Computed values

Pd$_{4}$AgB (space group Immm) / DFT (r2SCAN) / interband ε2 (0.5 eV): 76 / interband ε2 (0.75 eV): 75 / interband ε2 (1 eV): 48 / interband ε2 (1.25 eV): 34 / interband ε2 (1.5 eV): 26 / interband ε2 (2 eV): 20
Ni$_{5}$InSi (space group P4/mmm) / DFT (r2SCAN) / bulk modulus: 179 GPa
TlBa6I5 (space group C2/m) / r2SCAN+rVV10 / mean Bader basin volume (Tl): 62.5 Å³ / mean Bader basin volume (Ba): 32.3 Å³ / mean Bader basin volume (I): 52.8 Å³
Sr$_{2}$LaMn$_{3}$O$_{9}$ (space group C2/c) / r2SCAN+U / largest spin moment within a sphere: 3.00 μB / best other order less best altermagnet: -60 meV per magnetic atom